DFT results

Compound	Case	Method	Remark	F 1s core-level shift relative to F bonded to C in gas-phase C4F6 (heavy-atom neighbor at 1.35 Å) [eV]
fluorinated monoclinic HfO2(-111), with 18.3 F per nm²	F atom (bonded to C; F-C 1.35 Å) of intact adsorbed hexafluorobutadiene, coverage 0.76 per nm²	HSE06 ΔSCF on r2SCAN+rVV10 geometries	not checked against measurements; the surface is metastable, as it has a lower form	-0.64